First-principles data

| Compound | Symmetry | System | Method | Result |
|---|---|---|---|---|
| Ba1 Bi2 Ca1 In4 Sb2 | R-3m | start: HSE06 | G0W0 from HSE06 with spin-orbit coupling | G₀W₀ margin of the topological class 0.57 eV; signed inversion gap at the G0W0 level (negative when bands are inverted) -0.75 eV; lasting inversion energy E_inv at the G_0W_0 level -0.57 eV |
| Bi2 In1 Na1 Se4 | R-3m | start: HSE06 | G0W0 from HSE06 with spin-orbit coupling | G₀W₀ margin of the topological class 0.33 eV; signed inversion gap at the G0W0 level (negative when bands are inverted) 0.33 eV |
| Hg4PoS3 | P-43m | start: HSE06 | G0W0 from HSE06 with spin-orbit coupling | G₀W₀ margin of the topological class 0.71 eV; signed inversion gap at the G0W0 level (negative when bands are inverted) -0.71 eV; lasting inversion energy E_inv at the G_0W_0 level -0.71 eV |
| Ge1 Hg1 Li1 Na1 | P2_1/m | start: r²SCAN | G0W0's levels and their symmetry (from r²SCAN, with HSE06's spin-orbit coupling) | G₀W₀ margin of the topological class 0.49 eV; signed inversion gap at the G0W0 level (negative when bands are inverted) -0.70 eV |
| As2 Ta1 | C2/m | - | G0W0 from HSE06 with spin-orbit coupling | G₀W₀ margin of the topological class 0.43 eV |
| CdSnAs | P63mc | start: HSE06 | G0W0 from HSE06 with spin-orbit coupling | G₀W₀ margin of the topological class 0.08 eV; signed inversion gap at the G0W0 level (negative when bands are inverted) -0.08 eV; lasting inversion energy E_inv at the G_0W_0 level -0.08 eV |
| Ba1 Pb1 Sn1 | P2/m | start: r²SCAN | G0W0's levels and their symmetry (from r²SCAN, with HSE06's spin-orbit coupling) | G₀W₀ margin of the topological class 0.55 eV; signed inversion gap at the G0W0 level (negative when bands are inverted) -2.03 eV |
| Ag1 As3 Ge4 | P-43m | start: HSE06 | G0W0 from HSE06 with spin-orbit coupling | G₀W₀ margin of the topological class 0.14 eV; signed inversion gap at the G0W0 level (negative when bands are inverted) -0.84 eV; lasting inversion energy E_inv at the G_0W_0 level -0.14 eV |
| Ca1 Sn3 | Pm-3m | start: HSE06 | G0W0 from HSE06 with spin-orbit coupling | G₀W₀ margin of the topological class 0.67 eV |
| Bi1 Sb1 | R-3m | start: HSE06 | G0W0 from HSE06 with spin-orbit coupling | G₀W₀ margin of the topological class 1.01 eV; signed inversion gap at the G0W0 level (negative when bands are inverted) -1.80 eV; lasting inversion energy E_inv at the G_0W_0 level -1.01 eV |
| Ge1 Sb2 Zn1 | R3m | start: HSE06 | G0W0 from HSE06 with spin-orbit coupling | G₀W₀ margin of the topological class 0.01 eV; signed inversion gap at the G0W0 level (negative when bands are inverted) -0.01 eV; lasting inversion energy E_inv at the G_0W_0 level -0.01 eV |
| Po2 Sb2 Te1 | R-3m | start: HSE06 | G0W0 from HSE06 with spin-orbit coupling | G₀W₀ margin of the topological class 0.51 eV; signed inversion gap at the G0W0 level (negative when bands are inverted) -0.78 eV; lasting inversion energy E_inv at the G_0W_0 level -0.51 eV |
| Ag2 Ge1 Hg1 Te4 | I-4 | start: HSE06 | G0W0 from HSE06 with spin-orbit coupling | G₀W₀ margin of the topological class 0.43 eV; signed inversion gap at the G0W0 level (negative when bands are inverted) 0.43 eV |
| As2 Au2 Ca1 Sr1 | Pmma | start: HSE06 | G0W0 from HSE06 with spin-orbit coupling | G₀W₀ margin of the topological class 0.82 eV; signed inversion gap at the G0W0 level (negative when bands are inverted) -0.82 eV; lasting inversion energy E_inv at the G_0W_0 level -0.82 eV |
| Li2Hg2Te3 | R-3m | start: HSE06 | G0W0 from HSE06 with spin-orbit coupling | G₀W₀ margin of the topological class 0.32 eV; signed inversion gap at the G0W0 level (negative when bands are inverted) -0.32 eV; lasting inversion energy E_inv at the G_0W_0 level -0.32 eV |
| Hg4 S1 Te3 | P-43m | start: HSE06 | G0W0 from HSE06 with spin-orbit coupling | G₀W₀ margin of the topological class 0.37 eV; signed inversion gap at the G0W0 level (negative when bands are inverted) -0.37 eV; lasting inversion energy E_inv at the G_0W_0 level -0.37 eV |